Calculated properties

Y2Co3Al9 (space group Cmcm), (310) facet, spin polarization neglected
functional: DFT (r2SCAN)
surface energy: 1.7 J/m²

Lu2MnSe4 (space group Fd-3m)
functional: DFT (r2SCAN)
net moment: 0.0 μB per atom

HfCr2 (space group Fd-3m)
functional: PBEsol+DMFT at 600 K with a fixed double counting, paramagnetic
paramagnet's gap by DMFT: 0.0 eV
mass enhancement by DMFT: 1.27
electronic heat capacity coefficient γ by DMFT, per formula unit: 5.0 mJ/(mol K²)
largest instantaneous local moment along one axis by DMFT: 2.11 μB
paramagnet's largest lasting local moment along one axis by DMFT: 0.23 μB

CLYC (Cs2LiYCl6)
functional: r2SCAN+rVV10
shear modulus: 15 GPa
Young's modulus: 37 GPa

CaPbTe2 (space group R-3m), (10-11) facet
functional: r2SCAN+rVV10
surface energy: 0.5 J/m²

MgB2C2 (space group Pnnm)
functional: hybrid DFT (HSE06)
computed band gap: 2.2 eV

CaGeN (space group P4/nmm), (210) facet
functional: r2SCAN+rVV10
surface energy: 0.9 J/m²

Cu2BeGeS4 (space group I-4)
functional: AFQMC on cohesion (against r2SCAN)
correction by AFQMC to the cohesive energy: 0.01 eV per atom

B4COCl6 (space group Pnma)
functional: hybrid DFT (HSE06)
computed least direct gap: 4.80 eV

InV2O6 (space group P-1)
functional: hybrid DFT (HSE06)
computed band gap: 2.0 eV

Heusler Ru2MnSn
functional: DFT (r2SCAN)
net moment: 0.0 μB per atom

NaFeAlH6 (space group F-43m)
functional: DFT (r2SCAN)
remark: the crystal is unstable
energy to give off H2: -0.29 eV per molecule

YRh4B4 (space group P42/nmc)
functional: DFT (r2SCAN)
bulk modulus: 243 GPa

LaNd3O6 (space group R-3)
functional: hybrid DFT (HSE06)
remark: 4f moments left out
net moment: 0.0 μB per atom

Mg2Al2Te2S3 (space group P-3m1)
functional: r2SCAN+rVV10
energy of formation: -1.2 eV per atom

chalcopyrite MgSiP2 (space group I-42d)
functional: DFT (r2SCAN)
energy of formation: -0.5 eV per atom

alpha-quartz SiO2 (space group P3221)
functional: diffusion Monte Carlo on cohesion (with LDA's fixed nodes)
cohesive energy by diffusion Monte Carlo: 6.52 eV per atom
experiment: cohesive energy 1851 kJ/mol (quartz, 0 K)

TbSc2 (space group R-3m), (10-14) facet
functional: DFT (r2SCAN)
work function: 3.4 eV

SrPbMnS4 (space group Fdd2)
functional: r2SCAN+rVV10
energy of formation: -1.1 eV per atom

Bi2CoFeO6 (space group P4mm), (100) facet
functional: DFT (r2SCAN)
surface energy: 0.9 J/m²

K2NiO2 (space group I4/mmm)
functional: r2SCAN+U
net moment: 0.0 μB per atom

PbBi4Te7 (space group P-3m1), (10-13) surface
functional: r2SCAN+rVV10
surface energy: 0.5 J/m²

TcRu (space group P-6m2)
functional: DFT (r2SCAN)
energy of formation: -0.1 eV per atom

Lu3Y (space group P63/mmc)
functional: DFT (r2SCAN)
largest atomic moment: 0.39 μB
magnetisation: 0.23 T
size of the spin polarisation at Fermi level: 7 %
lead of parallel spins over the best other order: 10 meV per magnetic atom